DFT results

Hf3NbCN2 [Imm2] (+1% uniaxial strain along [001]) was studied in PET-OMAD-S (machine-learned potential), where its strain energy Es equals 1.442 meV per atom and its uniaxial stress (tension positive) equals 3.456 GPa.

Within PET-OMAD-S (machine-learned potential), orthorhombic NiGe [Pnma] (+2.4% shear strain between [100] and [001]) is found to have a strain energy Es of 2.326 meV per atom and a shear stress of 2.366 GPa.

Within EAM (force field), Ta7Co [Pm-3] (-0.75% biaxial strain in the (001) plane) is found to have a strain energy Es of 1.955 meV per atom and a mean biaxial stress (tension positive) of -2.388 GPa.

Within DFT-r2SCAN, delafossite CoPdO2 (strained +3.6% in shear between [1-100] and [0001]) (remark: doubtful) is found to have a strain energy Es of 2.542 meV per atom and a shear stress of 2.202 GPa.

Al5As2Sb3 [R-3m] (-2% uniaxial strain parallel to [0001]) was studied in PET-OMat-S (machine-learned potential), where its strain energy Es equals 2.557 meV per atom and its uniaxial stress (tension positive) equals -1.933 GPa.

ilmenite-type MgGeO3 [R-3] (-0.5% uniaxial strain parallel to [1-100]) was studied in rigid-ion Morse (force field), where its strain energy Es equals 0.235 meV per atom and its uniaxial stress (tension positive) equals -1.542 GPa.

CdHg3S4 (cadmium mercury sulfide) [P-43m] (under biaxial strain of -3% in the (110) plane) was studied in TM, where its strain energy Es equals 6.619 meV per atom and its mean biaxial stress (tension positive) equals -1.371 GPa.

MnCuCo4Sn2 intermetallic [P4/mmm] (+1.5% equibiaxial strain in (001), other strain components zero) was studied in PET-OMat-S (machine-learned potential), where its strain energy Es equals 5.336 meV per atom and its mean biaxial stress (tension positive) equals 4.125 GPa.

rhombohedral BiBaO3 (-3% strain along [0001], no Poisson relaxation) was studied in CHGNet 0.3.0 (machine-learned potential), where its strain energy Es equals 5.972 meV per atom and its uniaxial stress (tension positive) equals -3.926 GPa.

Within rMS-RPBEl, GeSi3C3Sn [P3m1] (-2% uniaxial strain along [0001]) (remark: doubtful) is found to have a strain energy Es of 5.085 meV per atom.

Within MACE-MPA-0 (machine-learned potential), PdPtCu2O4 (palladium platinum copper oxide) [P2/m] (-3% strain along [001], no Poisson relaxation) is found to have a strain energy Es of 9.065 meV per atom and a uniaxial stress (tension positive) of -8.766 GPa.

Within MACE-MPA-0 (machine-learned potential), Zn2GaMg intermetallic [Pmma] (+1% uniaxial strain parallel to [001]) is found to have a strain energy Es of 0.249 meV per atom and a uniaxial stress (tension positive) of 0.465 GPa.

Mn5ZnGa4 intermetallic [P4/mmm] (under biaxial strain of +0.8% in the (001) plane) was studied in SevenNet-0 (machine-learned potential), where its strain energy Es equals 0.543 meV per atom and its mean biaxial stress (tension positive) equals 0.809 GPa.

Within DFT-PBEsol, antiperovskite SnCa3O [Pm-3m] (under biaxial strain of -1.5% in the (110) plane) is found to have a strain energy Es of 4.843 meV per atom and a mean biaxial stress (tension positive) of -2.288 GPa.

Within DFT-r2SCAN, Ba6Sr5CaMg4 intermetallic [C2/m] (+2% equibiaxial strain in (010), other strain components zero) (remark: doubtful) is found to have a strain energy Es of 3.372 meV per atom.

RuGa2 [Fddd] (-0.5% biaxial strain in the (001) plane) was studied in MS1, where its strain energy Es equals 0.917 meV per atom and its mean biaxial stress (tension positive) equals -1.886 GPa.